First-principles data

When cubic Cd4Se3S (P-43m) is calculated with GGA-PBEsol, the Debye temperature Θ_D from the average sound velocity is 188.6 K.